Calculated properties

gaseous Ni(iPr-amd)⁻, singlet, rearranged, anion of: (N,N'-diisopropylacetamidinato)nickel by ωB97X-D3(BJ) (remark: lacks the spin-orbit correction) -> shortest Ni-N distance 1.952 Å
gaseous Ni(N2)⁻, doublet, in loosely held pieces, anion of: (dinitrogen)nickel by ωB97X-D3(BJ) -> shortest Ni-N distance 4.736 Å